DFT results

When an isolated pair of neutral Ne and Xe atoms (lowest electronic state found, relative to the separate atoms) is calculated with scalar-relativistic MP2 (remark: the same calculation in r2SCAN missed its lab check on noble gases' repulsion below 80 eV), the interaction energy at a separation of 2 Å is 3.341 eV, the interaction energy at a separation of 2.2 Å is 1.700 eV, the interaction energy at a separation of 2.4 Å is 0.839 eV, the interaction energy at a separation of 2.6 Å is 0.400 eV, the interaction energy at a separation of 2.8 Å is 0.181 eV and the interaction energy at a separation of 3 Å is 0.075 eV.

When the Zn–Bi pair (neutral atoms, isolated) (lowest state found, referenced to the free atoms) is calculated with scalar-relativistic Hartree-Fock (remark: not checked against measurements), the interaction energy at a separation of 0.8 Å is 549.8 eV, the interaction energy at a separation of 0.9 Å is 341.8 eV and the interaction energy at a separation of 1 Å is 214.1 eV.

We ran scalar-relativistic LDA on the I–Re pair (neutral atoms, isolated) (lowest state found, referenced to the free atoms) (remark: not checked against measurements) and found that its interaction energy at a separation of 0.9 Å is 488.6 eV, its interaction energy at a separation of 1 Å is 310.9 eV and its interaction energy at a separation of 1.1 Å is 200.7 eV.

We ran scalar-relativistic CCSD(T) on the Y–Hg pair (neutral atoms, isolated) (lowest state found, referenced to the free atoms) (remark: not checked against measurements) and found that its interaction energy at a separation of 0.35 Å is 10552.3 eV, its interaction energy at a separation of 0.4 Å is 7275.8 eV, its interaction energy at a separation of 1.1 Å is 172.2 eV, its interaction energy at a separation of 1.2 Å is 113.3 eV, its interaction energy at a separation of 1.3 Å is 75.81 eV and its interaction energy at a separation of 1.4 Å is 51.50 eV.

We ran scalar-relativistic MP2 on an isolated pair of neutral Na and Cu atoms (lowest electronic state found, relative to the separate atoms) (remark: not checked against measurements) and found that its interaction energy at a separation of 0.45 Å is 856.0 eV, its interaction energy at a separation of 0.5 Å is 627.2 eV, its interaction energy at a separation of 0.6 Å is 359.2 eV, its interaction energy at a separation of 0.7 Å is 219.0 eV, its interaction energy at a separation of 0.8 Å is 135.9 eV and its interaction energy at a separation of 0.9 Å is 82.35 eV.

We ran scalar-relativistic r2SCAN on an isolated pair of neutral B and P atoms (lowest electronic state found, relative to the separate atoms) (remark: not checked against measurements) and found that its interaction energy at a separation of 0.3 Å is 836.7 eV, its interaction energy at a separation of 0.35 Å is 586.6 eV, its interaction energy at a separation of 0.4 Å is 418.6 eV, its interaction energy at a separation of 0.45 Å is 304.3 eV, its interaction energy at a separation of 0.5 Å is 225.6 eV and its interaction energy at a separation of 0.6 Å is 131.4 eV.

We ran scalar-relativistic Hartree-Fock on the Cl–Ta pair (neutral atoms, isolated) (lowest state found, referenced to the free atoms) (remark: not checked against measurements; lacks spin-orbit coupling, which matters here) and found that its interaction energy at a separation of 1.6 Å is 8.493 eV, its interaction energy at a separation of 1.8 Å is 1.078 eV and its interaction energy at a separation of 2 Å is -2.249 eV.

We ran scalar-relativistic ωB97M-V on the O–Lu pair (neutral atoms, isolated) (lowest state found, referenced to the free atoms) (remark: not checked against measurements) and found that its interaction energy at a separation of 0.5 Å is 833.2 eV, its interaction energy at a separation of 0.6 Å is 454.8 eV, its interaction energy at a separation of 0.7 Å is 251.4 eV, its interaction energy at a separation of 0.8 Å is 140.0 eV, its interaction energy at a separation of 0.9 Å is 78.06 eV and its interaction energy at a separation of 1 Å is 43.40 eV.

We ran scalar-relativistic MP2 on an isolated pair of neutral C and Ne atoms (lowest electronic state found, relative to the separate atoms) (remark: not checked against measurements) and found that its interaction energy at a separation of 1.3 Å is 3.678 eV, its interaction energy at a separation of 1.4 Å is 2.632 eV, its interaction energy at a separation of 1.5 Å is 1.888 eV, its interaction energy at a separation of 1.6 Å is 1.346 eV, its interaction energy at a separation of 1.8 Å is 0.660 eV and its interaction energy at a separation of 2 Å is 0.303 eV.

We ran scalar-relativistic PBE0 on the P–Cd pair (neutral atoms, isolated) (lowest state found, referenced to the free atoms) (remark: not checked against measurements) and found that its interaction energy at a separation of 0.6 Å is 772.4 eV, its interaction energy at a separation of 0.7 Å is 474.9 eV, its interaction energy at a separation of 0.8 Å is 289.8 eV, its interaction energy at a separation of 0.9 Å is 176.4 eV, its interaction energy at a separation of 1 Å is 109.9 eV and its interaction energy at a separation of 1.1 Å is 70.18 eV.

We ran scalar-relativistic CCSD(T) on the K–Ru pair (neutral atoms, isolated) (lowest state found, referenced to the free atoms) (remark: not checked against measurements) and found that its interaction energy at a separation of 0.7 Å is 517.2 eV, its interaction energy at a separation of 0.8 Å is 306.6 eV, its interaction energy at a separation of 0.9 Å is 184.3 eV, its interaction energy at a separation of 1 Å is 114.5 eV, its interaction energy at a separation of 1.1 Å is 73.33 eV and its interaction energy at a separation of 1.2 Å is 47.55 eV.

When the Na–Ir pair (neutral atoms, isolated) (lowest state found, referenced to the free atoms) is calculated with scalar-relativistic ωB97M-V (remark: not checked against measurements; lacks spin-orbit coupling, which matters here), the interaction energy at a separation of 0.9 Å is 154.2 eV, the interaction energy at a separation of 1 Å is 97.16 eV, the interaction energy at a separation of 1.1 Å is 60.88 eV, the interaction energy at a separation of 1.2 Å is 38.12 eV, the interaction energy at a separation of 1.3 Å is 24.00 eV and the interaction energy at a separation of 1.4 Å is 15.33 eV.

We ran scalar-relativistic CCSD(T) on the Ru–Pt pair (neutral atoms, isolated) (lowest state found, referenced to the free atoms) (remark: not checked against measurements) and found that its interaction energy at a separation of 0.4 Å is 7774.1 eV and its interaction energy at a separation of 1 Å is 250.1 eV.

When the Si–Ga pair (neutral atoms, isolated) (lowest state found, referenced to the free atoms) is calculated with scalar-relativistic CCSD(T) (remark: not checked against measurements; less sure, as one determinant describes the pair poorly), the interaction energy at a separation of 0.6 Å is 497.8 eV.

We ran scalar-relativistic r2SCAN on an isolated pair of neutral Cd and Ta atoms (lowest electronic state found, relative to the separate atoms) (remark: not checked against measurements; lacks spin-orbit coupling, which matters here) and found that its interaction energy at a separation of 1.8 Å is 9.239 eV, its interaction energy at a separation of 2 Å is 3.919 eV, its interaction energy at a separation of 2.2 Å is 1.394 eV, its interaction energy at a separation of 2.4 Å is 0.231 eV, its interaction energy at a separation of 2.6 Å is -0.292 eV and its interaction energy at a separation of 2.8 Å is -0.429 eV.

When the C–Na pair (neutral atoms, isolated) (lowest state found, referenced to the free atoms) is calculated with scalar-relativistic PBE0 (remark: not checked against measurements), the interaction energy at a separation of 1.3 Å is 6.426 eV, the interaction energy at a separation of 1.4 Å is 4.242 eV, the interaction energy at a separation of 1.5 Å is 2.176 eV, the interaction energy at a separation of 1.6 Å is 0.663 eV, the interaction energy at a separation of 1.8 Å is -1.108 eV and the interaction energy at a separation of 2 Å is -1.841 eV.

When the Co–Ag pair (neutral atoms, isolated) (lowest state found, referenced to the free atoms) is calculated with scalar-relativistic PBE0 (remark: not checked against measurements), the interaction energy at a separation of 1.3 Å is 35.18 eV, the interaction energy at a separation of 1.4 Å is 22.63 eV, the interaction energy at a separation of 1.5 Å is 14.35 eV, the interaction energy at a separation of 1.6 Å is 8.829 eV, the interaction energy at a separation of 1.8 Å is 2.584 eV and the interaction energy at a separation of 2 Å is -0.024 eV.

When the He–Sb pair (neutral atoms, isolated) (lowest state found, referenced to the free atoms) is calculated with scalar-relativistic r2SCAN (remark: not checked against measurements), the interaction energy at a separation of 0.35 Å is 615.6 eV, the interaction energy at a separation of 0.4 Å is 437.4 eV, the interaction energy at a separation of 0.45 Å is 320.3 eV, the interaction energy at a separation of 0.5 Å is 241.3 eV, the interaction energy at a separation of 0.6 Å is 145.7 eV and the interaction energy at a separation of 0.7 Å is 91.74 eV.

When the Sc–Pd pair (neutral atoms, isolated) (lowest state found, referenced to the free atoms) is calculated with scalar-relativistic r2SCAN (remark: not checked against measurements), the interaction energy at a separation of 1.2 Å is 41.29 eV, the interaction energy at a separation of 1.3 Å is 24.27 eV, the interaction energy at a separation of 1.4 Å is 13.43 eV, the interaction energy at a separation of 1.5 Å is 6.577 eV, the interaction energy at a separation of 1.6 Å is 2.353 eV and the interaction energy at a separation of 1.8 Å is -1.714 eV.

When the Rh–Re pair (neutral atoms, isolated) (lowest state found, referenced to the free atoms) is calculated with scalar-relativistic PBE0 (remark: not checked against measurements), the interaction energy at a separation of 0.9 Å is 390.2 eV and the interaction energy at a separation of 1 Å is 232.6 eV.

When an isolated pair of neutral Cs and Hg atoms (lowest electronic state found, relative to the separate atoms) is calculated with scalar-relativistic Hartree-Fock (remark: not checked against measurements), the interaction energy at a separation of 0.9 Å is 599.3 eV, the interaction energy at a separation of 1 Å is 381.7 eV, the interaction energy at a separation of 1.1 Å is 245.9 eV, the interaction energy at a separation of 1.2 Å is 161.4 eV, the interaction energy at a separation of 1.3 Å is 108.2 eV and the interaction energy at a separation of 1.4 Å is 73.92 eV.

When the Ne–Ir pair (neutral atoms, isolated) (lowest state found, referenced to the free atoms) is calculated with scalar-relativistic PBE0 (remark: not checked against measurements), the interaction energy at a separation of 0.25 Å is 7366.8 eV, the interaction energy at a separation of 0.3 Å is 4712.1 eV, the interaction energy at a separation of 0.35 Å is 3145.2 eV, the interaction energy at a separation of 0.4 Å is 2186.6 eV, the interaction energy at a separation of 0.45 Å is 1564.7 eV and the interaction energy at a separation of 0.5 Å is 1137.4 eV.

We ran scalar-relativistic ωB97M-V on the P–Ag pair (neutral atoms, isolated) (lowest state found, referenced to the free atoms) (remark: not checked against measurements) and found that its interaction energy at a separation of 0.25 Å is 7619.4 eV, its interaction energy at a separation of 0.3 Å is 5054.7 eV, its interaction energy at a separation of 0.35 Å is 3517.0 eV, its interaction energy at a separation of 0.4 Å is 2468.0 eV, its interaction energy at a separation of 0.45 Å is 1767.1 eV and its interaction energy at a separation of 0.5 Å is 1298.6 eV.

We ran scalar-relativistic MP2 on a neutral N atom interacting with a second neutral N atom in vacuum (lowest state found, referenced to the free atoms) (remark: not checked against measurements; less sure, as one determinant describes the pair poorly) and found that its interaction energy at a separation of 0.3 Å is 519.3 eV.